## Ga1 In1 N8 Sc2 Y4 in Cm, No. 8, -1.2% isotropic strain within the (001) plane
GGA-PBEsol results
hole mass (harmonic mean over directions): 0.599 m_e
energy relative to the unstrained cell: 4.689 meV/atom
mean in-plane stress, positive in tension: -4.808 GPa

## ordered Sc0.5Al0.5N in Cm, No. 8, -1.5% biaxial strain parallel to (010), zero out-of-plane strain
GGA-PBE results
hole mass (harmonic mean over directions): 2.889 m_e
energy relative to the unstrained cell: 6.603 meV/atom
mean in-plane stress, positive in tension: -5.590 GPa

## α-BeI2 in Ibam
DFT-LDA results
remark: doubtful
hole mass (harmonic mean over directions): 1.852 m_e

## bismuth titanate in C2/m, No. 12, under 8 GPa pressure
GGA-PBE results
hole mass (harmonic mean over directions): 1.605 m_e

## barium plumbate in Imma, No. 74
r²SCAN results
remark: doubtful: two programs disagree under PBEsol
hole mass (harmonic mean over directions): 0.637 m_e

## Br1 Cl2 K3 in P-3m1, No. 164
LDA (VWN) results
hole mass (harmonic mean over directions): 1.326 m_e

## Cs2TeSe2 in Cmc21
GGA-PBE results
hole mass (harmonic mean over directions): 1.613 m_e

## In8 S1 Se6 Te1 in R3m, No. 160, -2% isotropic strain within the (0001) plane
PBEsol+D3(BJ) results
hole mass (harmonic mean over directions): 0.188 m_e